compound  system  theory  remark  result
isolated O⁰–Ag⁰ atom pair  lowest electronic state found, relative to the separated-atom limit  scalar-relativistic ωB97M-V  not checked against measurements  interatomic potential at 0.5 Å 759.8 eV; interatomic potential at 0.6 Å 412.8 eV; interatomic potential at 0.7 Å 232.5 eV; interatomic potential at 0.8 Å 136.6 eV; interatomic potential at 0.9 Å 82.53 eV; interatomic potential at 1 Å 50.25 eV
isolated Co⁰–W⁰ atom pair  lowest electronic state found, relative to the separated-atom limit  scalar-relativistic CCSD(T)  not checked against measurements  interatomic potential at 0.3 Å 10879.7 eV; interatomic potential at 0.35 Å 7187.6 eV; interatomic potential at 0.8 Å 386.3 eV; interatomic potential at 0.9 Å 220.2 eV
isolated Ge⁰–W⁰ atom pair  lowest electronic state found, relative to the separated-atom limit  scalar-relativistic r²SCAN  not checked against measurements  interatomic potential at 0.35 Å 8196.0 eV; interatomic potential at 0.4 Å 5552.0 eV; interatomic potential at 0.45 Å 3897.0 eV; interatomic potential at 0.5 Å 2802.0 eV; interatomic potential at 0.6 Å 1479.6 eV; interatomic potential at 0.7 Å 808.7 eV
an isolated pair of neutral Na and V atoms  lowest electronic state found, relative to the separate atoms  scalar-relativistic CCSD(T)  not checked against measurements  interatomic potential at 1.6 Å 4.696 eV